1. BaSrTi2O6 (space group P4/mmm, tetragonal), (110) biaxial strain, ε = -3%: DFT (PBE) electron effective mass m* 0.55 m₀
2. TiAsCl (space group P3m1, trigonal): PBE+D3(BJ) (remark: doubtful) electron effective mass m* 4.12 m₀
3. Cd2WMoO8 (space group P2, monoclinic): PBE+rVV10L (remark: doubtful: the k-points may have missed a band edge, or a crossing of bands) electron effective mass m* 1.58 m₀
4. Mg6MnO8 (space group Fm-3m, cubic): DFT (PBE) (remark: doubtful) electron effective mass m* 3.28 m₀
5. HfZrO4 (space group I41/a), +2.4% uniaxial strain along [001]: DFT (PBEsol) electron effective mass m* 0.87 m₀
6. Al2Se3 (space group P-3m1): PBE+D3(BJ) electron effective mass m* 0.26 m₀
7. LaLuO3 (space group P3m1, trigonal): r2SCAN meta-GGA electron effective mass m* 1.09 m₀
8. Ba2BiTaO6 (space group Pmm2, orthorhombic): AM05 (remark: doubtful) electron effective mass m* 1.11 m₀